* vanadium technetium fluoride VTcF$_6$ in #225: r2SCAN+U V/N 15.6 Å3/atom
* wurtz-stannite Cu$_2$ZnGeSe$_4$: DFT-HSE06 calculated band gap E$_g$ 0.94 eV [measured: Cu2ZnGeSe4 (phase not stated): band gap 1.6 eV (direct)]
* intermetallic Cs$_2$Pt in #194: HSEsol calculated minimum direct band gap 2.57 eV, calculated E$_g$ (with SOC) 2.18 eV, theoretical density 7.09 g/cm^3, energy relative to the most stable decomposition products 137 meV per atom
* nickel niobium oxide NiNbO$_4$ in #12, element: Li: r2SCAN+U mean potential for lithium intercalation 3.97 V, Li insertion capacity 61 mAh/g